When Li2InGaSe2Te2 in C2 is calculated with PBEsol, the mean distance from the Li site to its 4 nearest neighbours is 2.647 Å.